First-principles data

Within HSE06 hybrid DFT, O on S's site beside a vacancy of S across the layer in free-standing monolayer 2H-MoS2 (remark: a charge is only barely stable; such values missed their lab check) is found to have a trap level Et − Ev (+/0) of 0.07 eV, a trap depth Ec − Et (+/0) of 2.15 eV and a vacuum-aligned ε(+1/0) of -6.31 eV.
a vacancy of Se beside a vacancy of Se across the layer in free-standing monolayer GeSe (puckered) was studied in rev-vdW-DF2 (remark: the same atoms are lower as another defect; such values missed their lab check), where its trap level Et − Ev (0/-) equals 1.10 eV, its trap depth Ec − Et (0/-) equals 0.09 eV and its vacuum-aligned ε(0/-1) equals -3.61 eV.
Cl_S in free-standing monolayer penta-PdS2 was studied in r2SCAN+rVV10 with spin–orbit coupling (remark: such values missed their lab check), where its trap level Et − Ev (+/0) equals -0.61 eV, its trap depth Ec − Et (+/0) equals 2.02 eV, its vacuum-aligned ε(+1/0) equals -6.36 eV, its trap level Et − Ev (0/-) equals 1.28 eV, its trap depth Ec − Et (0/-) equals 0.13 eV and its vacuum-aligned ε(0/-1) equals -4.46 eV.
Se site substituted by CH in free-standing 2D 1T-PtSe2 was studied in dielectric-dependent range-separated hybrid r2SCAN (remark: such values missed their lab check), where its trap level Et − Ev (+/0) equals 0.32 eV, its trap depth Ec − Et (+/0) equals 2.15 eV, its vacuum-aligned ε(+1/0) equals -6.12 eV, its trap level Et − Ev (0/-) equals 1.10 eV, its trap depth Ec − Et (0/-) equals 1.37 eV and its vacuum-aligned ε(0/-1) equals -5.34 eV.
Within r2SCAN meta-GGA, a carbon atom occupying an oxygen lattice site neighboring a hydrogen interstitial (C_{O}–H_{i}) in m-HfO2 (O site surrounded by 3 Hf atoms averaging 2.08 Å away, m_tot(q = +3) = 0 μB, m_tot(q = +2) = 1 μB, q = +2 not in its ground-state configuration) (remark: it has rearranged away from the named sites; one charge is never the lowest (negative U); this method missed its lab check) is found to have a trap level Et − Ev (3+/2+) of 3.78 eV and a trap depth Ec − Et (3+/2+) of 0.80 eV.
F on N's site in free-standing monolayer h-BN was studied in dielectric-dependent range-separated hybrid r2SCAN (remark: such values missed their lab check), where its trap level Et − Ev (2+/+) equals 1.18 eV, its vacuum-aligned ε(+2/+1) equals -6.67 eV, its trap level Et − Ev (+/0) equals 1.31 eV, its vacuum-aligned ε(+1/0) equals -6.54 eV, its trap level Et − Ev (0/-) equals 6.73 eV and its vacuum-aligned ε(0/-1) equals -1.11 eV.
Within r2SCAN meta-GGA, a silicon vacancy (V_{Si}) in diamond cubic Si (lowest formation energy configuration for each q) (remark: the spin is unsure) is found to have a trap level Et − Ev (0/-) of 0.57 eV, a pressure coefficient of the (0/-1) charge transition level with respect to the valence band edge of -1 meV/GPa and a pressure coefficient of the depth of the (0/-1) charge transition level below the conduction band edge of -16 meV/GPa.
Within HSE06 hybrid DFT, oxygen interstitial (O_i) in a-In-Ga-Zn-O with In:Ga:Zn = 4:2:3 (at a site where it rests at charge 0 as a peroxide ion, with O bonded to Ga at 1.89 Å, Zn at 2.09 Å, and O bonded to Ga at 2.05 Å, Zn at 2.25 Å, In at 2.40 Å) (remark: a learned potential made the glass; not checked against measurements, and a related check on crystals missed; one site in one model) is found to have a trap level Et − Ev (0/2-) of 1.66 eV.
Within DD-r2SCAN, a tungsten atom occupying a hafnium lattice site (W_{Hf}) in ordered Hf0.5Zr0.5O2 in #7 (total magnetic moment 1 μB for q = +1 and 2 μB for q = 0) is found to have a trap level Et − Ev (+/0) of 3.69 eV and a trap depth Ec − Et (+/0) of 2.64 eV.
Within rev-vdW-DF2, Se-site substitutional CO in a single layer of InSe in vacuum (remark: such values missed their lab check) is found to have a trap level Et − Ev (2+/+) of -0.37 eV, a trap depth Ec − Et (2+/+) of 1.83 eV and a vacuum-aligned ε(+2/+1) of -6.52 eV.
an adatom of S on free-standing monolayer 1T-PtS2 was studied in rev-vdW-DF2 (remark: such values missed their lab check), where its trap level Et − Ev (+/0) equals -0.34 eV, its trap depth Ec − Et (+/0) equals 2.10 eV, its vacuum-aligned ε(+1/0) equals -6.90 eV, its trap level Et − Ev (0/-) equals 2.21 eV, its trap depth Ec − Et (0/-) equals -0.45 eV and its vacuum-aligned ε(0/-1) equals -4.36 eV.
Within dielectric-dependent range-separated hybrid r2SCAN, free-standing 1T-HfS2 monolayer with As at the S site (remark: such values missed their lab check) is found to have a trap level Et − Ev (0/-) of 1.30 eV, a trap depth Ec − Et (0/-) of 1.75 eV and a vacuum-aligned ε(0/-1) of -6.19 eV.
Within DD-r2SCAN, W on In's site next to Zn on Ga's site in InGaZnO4 in P2/m (with its cations ordered, in its lowest form at each charge) (remark: its two charges lie on unlike sites or axes; not checked against measurements) is found to have a trap level Et − Ev (+/0) of 3.33 eV, a pressure coefficient of the (+1/0) charge transition level with respect to the valence band edge of -18 meV/GPa and a pressure coefficient of the depth of the (+1/0) charge transition level below the conduction band edge of 41 meV/GPa.
Within DD-r2SCAN, N on O's site next to Si on Ga's site in β-Ga2O3 in C2/m (in its lowest form at each charge) (remark: the pair may not be bound; its two charges lie on unlike sites or axes; not checked against measurements) is found to have a trap level Et − Ev (+/0) of 2.75 eV, a pressure coefficient of the (+1/0) charge transition level with respect to the valence band edge of -4 meV/GPa and a pressure coefficient of the depth of the (+1/0) charge transition level below the conduction band edge of 49 meV/GPa.
Within rev-vdW-DF2, free-standing 1T-SnSe2 monolayer with S at the Se site (remark: such values missed their lab check) is found to have a trap level Et − Ev (2+/0) of -0.46 eV, a trap depth Ec − Et (2+/0) of 1.18 eV and a vacuum-aligned ε(+2/0) of -6.64 eV.
A germanium atom occupying an aluminum lattice site neighboring a hydrogen interstitial (Ge_{Al}–H_{i}) in α-Al2O3 in #167 (lowest formation energy configuration for each q) was studied in HSE06 hybrid DFT (remark: not checked against measurements), where its trap level Et − Ev (-/2-) equals 6.05 eV, its pressure coefficient of the (-1/-2) charge transition level with respect to the valence band edge equals 40 meV/GPa and its pressure coefficient of the depth of the (-1/-2) charge transition level below the conduction band edge equals 11 meV/GPa.
Within HSE06 hybrid DFT, free-standing 1T-HfSe2 monolayer with Br at the Se site (remark: a shallow level, mostly set by the cell's size; depends on the cell's size; such values missed their lab check) is found to have a trap level Et − Ev (+/0) of 1.13 eV, a trap depth Ec − Et (+/0) of 0.23 eV and a vacuum-aligned ε(+1/0) of -5.01 eV.
Within G0W0 from r2SCAN + r2SCAN relaxation energies, an arsenic atom occupying an oxygen lattice site (As_{O}) in LiNbO3-type LiTaO3 (remark: the host's gap is unsure; not converged with the cell's size; not checked against measurements) is found to have a trap level Et − Ev (+/-) of 4.16 eV.
A germanium atom occupying a carbon lattice site (Ge_{C}) in beta-SiC was studied in r2SCAN with HSE06 band edges, where its trap level Et − Ev (+/0) equals 0.66 eV and its trap depth Ec − Et (+/0) equals 1.57 eV.
A calcium atom occupying a gallium lattice site neighboring a nitrogen vacancy (Ca_{Ga}–V_{N}) in wurtzite GaN (total magnetic moment 0 μB for q = +2 and 1 μB for q = +1) was studied in DD-r2SCAN, where its trap level Et − Ev (2+/+) equals 1.09 eV and its trap depth Ec − Et (2+/+) equals 2.60 eV.
Within HSE06 hybrid DFT, a magnesium interstitial (Mg_{i}) in C in #227 (remark: the carriers may be the host's own; a lower state may be missing; the host's gap may be too narrow; this method missed its lab check) is found to have a trap level Et − Ev (2+/+) of 2.30 eV, a trap depth Ec − Et (2+/+) of 3.00 eV, a trap level Et − Ev (+/0) of 3.00 eV and a trap depth Ec − Et (+/0) of 2.30 eV.
WS2 (2H, freestanding monolayer, 4% biaxial tension) with C in place of one S atom was studied in HSE06 hybrid DFT (remark: such values missed their lab check), where its trap level Et − Ev (0/-) equals 1.25 eV, its trap depth Ec − Et (0/-) equals 0.13 eV and its vacuum-aligned ε(0/-1) equals -4.64 eV.
Within DD-RSH-CAM, a ruthenium interstitial (Ru_{i}) in AlSb in #216 (remark: a lower state may be missing; spin-orbit coupling matters here, and is left out; less sure for a partly filled d or f shell; a charge may not be stable; this method missed its lab check) is found to have a trap level Et − Ev (0/2-) of 1.75 eV and a trap depth Ec − Et (0/2-) of 0.04 eV.
Interstitial W in zinc-blende AlAs in F-43m was studied in HSE06 hybrid DFT (remark: a lower state may be missing; spin-orbit coupling matters here, and is left out; less sure for a partly filled d or f shell; a charge may not be stable; this method missed its lab check), where its trap level Et − Ev (3+/2+) equals 0.03 eV and its trap depth Ec − Et (3+/2+) equals 2.06 eV.
Within r2SCAN with HSE06 band edges + a polaron self-interaction correction, a gallium atom occupying a germanium lattice site (Ga_{Ge}) in rutile GeO2 (remark: the host's gap may be too narrow; this method missed its lab check) is found to have a trap level Et − Ev (0/-) of 0.66 eV and a trap depth Ec − Et (0/-) of 3.10 eV.
Y on Mo's site in 2H-MoTe2 in P63/mmc was studied in G0W0 from r2SCAN + r2SCAN+rVV10 relaxation energies (remark: a charge may not be stable; less sure for a partly filled d or f shell; not converged with the cell's size; not checked against measurements), where its trap level Et − Ev (2-/3-) equals 0.99 eV.
Within HSE06 hybrid DFT, a carbon atom occupying a fluorine lattice site (C_{F}) in alpha-AlF3 (remark: the host's gap may be too narrow) is found to have a trap level Et − Ev (3+/2+) of 3.35 eV, a trap depth Ec − Et (3+/2+) of 7.19 eV, a trap level Et − Ev (2+/+) of 3.77 eV, a trap depth Ec − Et (2+/+) of 6.76 eV, a trap level Et − Ev (+/0) of 5.03 eV and a trap depth Ec − Et (+/0) of 5.51 eV.
Within DD-r2SCAN, N on Si's site in β-Si3N4 in P63/m (in its lowest form at each charge) (remark: not checked against measurements) is found to have a trap level Et − Ev (0/-) of 2.88 eV, a pressure coefficient of the (0/-1) charge transition level with respect to the valence band edge of 47 meV/GPa and a pressure coefficient of the depth of the (0/-1) charge transition level below the conduction band edge of -33 meV/GPa.
A titanium interstitial (Ti_{i}) in hexagonal La2O3 in #164 was studied in HSE06 hybrid DFT (remark: a lower state may be missing; less sure for a partly filled d or f shell; r2SCAN misplaces the host's 4f levels; the host's gap may be too narrow; this method missed its lab check), where its trap level Et − Ev (4+/2+) equals 3.07 eV, its trap depth Ec − Et (4+/2+) equals 2.20 eV, its trap level Et − Ev (2+/+) equals 3.96 eV, its trap depth Ec − Et (2+/+) equals 1.31 eV, its trap level Et − Ev (+/2-) equals 4.91 eV and its trap depth Ec − Et (+/2-) equals 0.36 eV.
Within DD-r2SCAN, a platinum atom occupying a silicon lattice site (Pt_{Si}) in zinc blende Si0.5Ge0.5 (ordered alloy, total magnetic moment 1 μB for q = -1 and 0 μB for q = -2) (remark: the same atoms are lower as another defect; the spin is unsure) is found to have a trap level Et − Ev (-/2-) of 1.08 eV and a trap depth Ec − Et (-/2-) of 0.01 eV.
a single selenium atom adsorbed on a suspended GaSe monolayer was studied in r2SCAN+rVV10 with spin–orbit coupling (remark: the same atoms are lower as another defect; such values missed their lab check), where its trap level Et − Ev (-/2-) equals 3.02 eV, its trap depth Ec − Et (-/2-) equals -0.45 eV and its vacuum-aligned ε(-1/-2) equals -3.04 eV.
Within HSE06 hybrid DFT, a chromium atom occupying a zirconium lattice site (Cr_{Zr}) in baddeleyite (ZrO2) (total magnetic moment 2 μB for q = 0 and 3 μB for q = -1) is found to have a trap level Et − Ev (0/-) of 1.54 eV and a trap depth Ec − Et (0/-) of 3.75 eV.